DFT results

Within r²SCAN, an O atom (bonded to 1 In, 1 Ga and 1 Zn at 1.84 to 2.10 Å) in amorphous 4:2:3 indium-gallium-zinc oxide (defect-free, quenched sample 4) (remark: such values missed their lab check; a learned potential made the glass) is found to have a C_Q(¹⁷O) of 4.54 MHz and a quadrupolar asymmetry of 0.31.